| crystal | space group | case | functional | remark | result | lab value |
|---|---|---|---|---|---|---|
| SiB2O5 | C2221 | - | HSE | - | computed bandgap 7.57 eV | - |
| Zr4Pd2O | Fd-3m | - | GGA-PBEsol | - | compression modulus 163 GPa | - |
| TaTi2GaScSbO12 | Cm | - | r²SCAN | - | formation energy per atom -2.83 eV per atom | - |
| Pd2RbS3 | R-3m | - | HSE | - | computed bandgap 1.79 eV | - |
| (102)-oriented BiSnRb surface | Pnma | - | r²SCAN | - | surface energy γ 0.16 J m-2 | - |
| PbU2O2 | I4/mmm | (103) surface | r²SCAN | - | workfunction 3.29 eV | - |
| dicopper trioxide | Fdd2 | temperature: 300, grain: 50 | Boltzmann equation in r2SCAN+U | - | orientation-averaged phonon thermal conductivity at room temperature from r²SCAN+U Boltzmann transport calculations 29.42 W/mK; lattice thermal conductivity along the least conductive direction at room temperature (BTE, r2SCAN+U) 18.09 W/mK; ratio of κph along the most conductive direction to that along the least conductive (300 K, Boltzmann equation, r²SCAN+U) 2.15; average frequency-normalised phonon broadening at room temperature from r2SCAN+U Boltzmann transport calculations 0.55 %; relative contribution of phonon coherences to the lattice thermal conductivity at room temperature (BTE, r2SCAN+U) 1.73 %; κl,avg at room temperature and grain size d = 50 nm from r²SCAN+U 10.9 W/mK | - |
| Nb4TiHfO8N4 | P21 | - | r2SCAN with the gap of HSE06, with independent particles | - | film k at 532 nm 0.00; film RI at 532 nm 2.90 | - |
| (0001)-oriented HgGe5Si2SbAs surface | P3m1 | - | r²SCAN | - | surface energy γ 0.04 J m-2 | - |
| SnZrO4 | P2/c | temperature: 300 | Boltzmann equation in r2SCAN | - | average lattice thermal conductivity at room temperature from the Boltzmann transport equation with r2SCAN 12.53 W/mK; lowest directional κL at room temperature (r2SCAN) 10.3 W/mK; lattice thermal conductivity anisotropy ratio κ_max/κ_min at room temperature (BTE, r2SCAN) 1.38; average phonon linewidth-to-frequency ratio at room temperature from the Boltzmann transport equation with r2SCAN 1.36 %; fractional contribution of intermode tunnelling to κph at room temperature from the phonon Boltzmann equation in r2SCAN 3.08 % | - |
| (001)-oriented TlRb2P7 surface | Cc | - | r2SCAN+rVV10 | perhaps lowered by a distortion | surface energy γ 0.26 J m-2 | - |
| GaInF6 | Pbcn | - | r²SCAN | - | density 4.78 g cm⁻³; cohesive energy (E_coh) 4.15 eV per atom | - |
| Ge2Sb2Te2S3 | P-3m1 | - | HSE06+D3 | - | magnetic moment 0.00 μB/atom | - |
| Fe7O12 | Im-3 | - | r²SCAN | - | site magnetic moment (max.) 3.69 μB; μ0M 0.00 T; FM stabilisation energy against the most favourable competing order -228 meV per magnetic atom | - |
| V2S5 | Fdd2 | - | r²SCAN | - | density 2.10 g cm⁻³; energy above the lowest-energy combination of other phases 275 meV per atom; cohesive energy (E_coh) 4.08 eV per atom | V2S5 (phase not stated): density = 3 g/cm³ (specific gravity) |
| Ti2Sr2O5 | P42/mmc | wavelength: 633, thickness: 10 | r²SCAN | - | reflectance difference between polarizations at 633 nm 7 points; average C_abs/V of a small sphere in water (λ = 400–700 nm) 3.5 μm² per μm³; average C_abs/V of a small sphere in water (λ = 700–1350 nm) 26.3 μm² per μm³; ⟨ε2^inter⟩ (λ = 800–2500 nm) 0.7 | - |
| Pb2AgIO6 | Pa-3 | - | r2SCAN+U | - | density 8.18 g cm⁻³; energy above the lowest-energy combination of other phases 11 meV per atom | - |
| Sr2OCl2 | Ibam | - | r²SCAN | - | computed bandgap 4.12 eV | - |
| Ag2CdSiTe4 | I-42m | - | HSE06+D3 | - | formation energy per atom -0.17 eV per atom | - |
| AlRh4Sc2Y | P4/mmm | spin-orbit: if heavy | r2SCAN with the coupling to phonons | - | r2SCAN electronic specific heat coefficient γ, including any spin-orbit correction 6.09 mJ/(mol K²) | - |
| HgSbP | P3m1 | - | rev-vdW-DF2 | - | formation energy per atom 0.11 eV per atom | - |
| MgCaBaTe3 | Cmcm | - | r²SCAN | - | cell volume per atom 35.0 Å³/atom | - |
| Nb2TiC3 | C2/m | - | r²SCAN | - | density 6.85 g cm⁻³; energy above the lowest-energy combination of other phases -2 meV per atom; cohesive energy (E_coh) 7.51 eV per atom; electronic density of states at the Fermi level N(EF) 0.31 per eV per atom | - |
| In2AuLa6 | P-62m | - | GGA-PBEsol | - | density 7.69 g cm⁻³; energy above the lowest-energy combination of other phases 28 meV per atom; electronic density of states at the Fermi level N(EF) 1.19 per eV per atom | - |